{"compound": "p(2×2)-O/Ir(111) (0.25 ML, fcc hollow)", "system": "surface Ir atom (bonded to 9 Ir, and to Cl of the adsorbate; 1.2 Å below the adsorbate-free surface's top heavy atom; one of 2 alike) beside reacted SiHCl3 (split into Cl2Si (on Ir and O), H (on O) and Cl (on Ir)), coverage 0.98 per nm²", "method": "r2SCAN on r2SCAN+rVV10 geometries", "remark": "other products may be lower", "ground-state q_Bader(Ir) [e]": 0.11, "q_Bader(Ir) with the core hole (hole charge included) [e]": -0.06, "difference between the highest and lowest initial-state Ir 4f7/2 shifts of like atoms [eV]": 0.18}